DFT results

Re contact on InGaAs2 (110) by r²SCAN with HSE06 band edges (remark: this method failed a lab check: a barrier's change between two contacts on one III–V crystal; this method failed a lab check: a barrier's change between two nitrides or other such compounds on Si or Ge) → Schottky barrier height for electrons -0.30 eV, Schottky barrier height for holes 0.82 eV
Te (10-10)/SiC (110) [F-43m] stack by r²SCAN+rVV10 → interfacial work of separation 1.53 J m-2, shortest interfacial contact distance 2.22 Å, potential step due to the interface dipole -0.24 eV